β-Si3N4(0001) with 6.0 OH/nm² and 6.0 NH/nm², (2,4-dimethylpentadienyl)(ethylcyclopentadienyl)ruthenium adsorbed, 1.50 nm² supercell by r2SCAN+rVV10 (remark: the slab has a lower form) => shortest distance from the molecule's Ru to the surface's H 2.46 Å, Bader net charge of the adsorbate 0.08 e